Calculated properties

HSE06 on r2SCAN geometries gives an O atom (bonded to 4 In; 3.46 Å from the defect) at an O vacancy (charge 0; the missing O was bonded to 2 In and 2 Zn; nearest metals In at 1.7 Å, In at 2.0 Å, Zn at 2.1 Å, Zn at 2.5 Å and In at 3.6 Å) in amorphous oxide of In and Zn in the atomic ratio 1:1 (remark: such values missed their lab check; a learned potential made the glass) a ¹⁷O quadrupolar coupling constant C_Q of -2.39 MHz.
hybrid DFT (HSE06) predicts that Be on B's site in h-BN in P63/mmc (at the measured lattice, charge 0, spin 1/2, about C2v symmetry, nucleus: N with 3 B at 1.44 to 1.47 Å, 4.45 Å from the atom with the most spin) has a ¹⁴N HFC principal value A_ii (lowest in magnitude) of -0.59 MHz, a ¹⁴N principal hyperfine coupling constant (middle by magnitude) of -0.72 MHz, a largest-magnitude principal value of the ¹⁴N hyperfine tensor of 9.25 MHz and a core-polarization contribution to the ¹⁴N isotropic hyperfine coupling constant of -3.37 MHz.
DFT (r2SCAN) gives an Au atom inserted into amorphous W50Si20N30 (largest-void insertion with ionic relaxation, mean of the per-site values) (remark: this method missed its lab check; a learned potential made the glass; an estimate, as the glass settled further at some sites; single hops understate the barrier to diffusion) a dissolution energy at the saddle point of the lowest-barrier hop, relative to bulk Au of 3.11 eV.
optB88-vdW//rev-vdW-DF2 gives the dissociation of adsorbed SiH2Cl2 into adsorbed SiHCl2 and H on Ni/Si-terminated NiSi(111) with 6.9 preadsorbed Cl atoms per nm² (cell cross-section 1.16 nm^2) (remark: the same calculation in rev-vdW-DF2 missed its lab check on clean surfaces' barriers; it binds differently on the clean surface) a difference in gas-referenced transition-state energy between the covered and clean surfaces (covered − clean) of 0.58 eV.
binary-encounter-Bethe (BEB) theory on G0W0 levels//ωB97X-D3(BJ) gives gaseous InBr2 (name: indium dibromide) (remark: this method missed its lab check) a maximum total EI cross section of 13.0 Å².
RPBE//rev-vdW-DF2 gives SiHI2 adsorbed on silicon-terminated PtSi(011) (lattice axes b < a < c) with a precoverage of 17.7 Pt per nm² (cell cross-section 1.58 nm^2) (remark: the same calculation in rev-vdW-DF2 missed its lab check on clean surfaces; a pose with a barely broken bond is lower; an adsorbed state may be short-lived) a reaction energy to form it from the gases HI, SiH4 and H2 of -2.13 eV and a shift in adsorption energy vs. the clean surface (positive if weaker) of -0.28 eV.
DFT (r2SCAN) predicts that a Zn atom (with a share of the trapped electrons; neighbours O at 1.96, 2.00 and 2.05 Å; nearest metal Ga at 2.49 Å; 1.58 Å from the defect) at an O vacancy (charge 0; the missing O was bonded to 2 Ga and 1 Zn; nearest metals Ga at 1.5 Å, Ga at 1.6 Å, Zn at 1.6 Å, Zn at 3.7 Å and Ga at 3.8 Å) in amorphous oxide of Ga and Zn in the atomic ratio 2:1 (remark: a learned potential made the glass) has a change in atomic-sphere s occupancy Δn_s (same atom, with the defect minus without) of 0.05.
DFT-LDA predicts that a CuInP2S6-type monolayer of AgSbP2S6 (in a form that is antipolar, with alternate rows of cells reversed, on the polar form's lattice) (remark: not checked against measurements) has a total energy minus that of the polar form of -30.8 meV per 10-atom cell.
DFT (r2SCAN) predicts that KTaO3 in Pm-3m (cubic perovskite structure, in tension along [110], other stresses relaxed) (remark: run without spin, though a magnetic state lies lower at the highest stress; past the first instability in r2SCAN) has a volume change at 1% tensile strain of 0.5 %, a volume change at 2.5% tensile strain of 1.2 %, a volume change at 5% tensile strain of 2.5 %, a volume change at 7.5% tensile strain of 3.9 %, a volume change at 10% tensile strain of 5.3 % and a volume change at 12.5% tensile strain of 6.9 %.
r2SCAN ΔSCF on r2SCAN+rVV10 geometries predicts that a surface O atom (bonded to 3 Hf, and to W of the adsorbate; 1.4 Å below the adsorbate-free surface's top heavy atom) beside the adsorbed product of the step O-W(NtBu)2(NMe2)* + H2O → O-W(NtBu)2(OH)* + HNMe2 (earlier: W(NtBu)2(NMe2)2 binds at O-H and loses NMe2 as HNMe2) on hydroxylated m-HfO2(-111) slab with 2.3 singly coordinated and 2.3 bridge-bonded OH groups per nm² of surface (surface coverage 0.76 nm⁻²) (remark: its lab check passed, but had no case like this; the product may have lower forms) has an O 1s binding energy (referenced to the vacuum level of the adsorbate-free surface, calibrated to one measured line) of 535.33 eV, an O 1s relative binding energy (substrate line set to zero) of 0.12 eV, an initial-state O 1s chemical shift referenced to the substrate signal of 0.15 eV and a final-state component of the O 1s CLS (referenced to the substrate line) of -0.03 eV.
HSE06 on r2SCAN geometries gives an O atom (bonded to 3 In and 1 Zn; to 3 In and 2 Zn without the defect; 2.93 Å from the defect) at an O vacancy (charge +2; the missing O was bonded to 1 In and 3 Zn; nearest metals Zn at 2.2 Å, Zn at 2.4 Å, Zn at 2.4 Å, In at 2.6 Å and Zn at 3.1 Å) in amorphous In-Zn oxide (In:Zn = 1:3) (remark: such values missed their lab check; a learned potential made the glass) a ¹⁷O quadrupolar coupling constant C_Q of -1.63 MHz.
rev-vdW-DF2 predicts that the band of the Si-O stretch of OH bonded to Si (mixed with the antisymmetric Si-O stretch of OH bonded to Si; bend of OH bonded to Si; the higher in wavenumber of 2 such; one mode per cell) on amorphous SiO2 slab bearing 4.1 OH per square nanometer of surface (supercell cross-section 1.5 nm²) (remark: such values missed their lab check in r2SCAN+rVV10; one small patch, and a learned potential made the glass) has a harmonic frequency of 1044 cm⁻¹.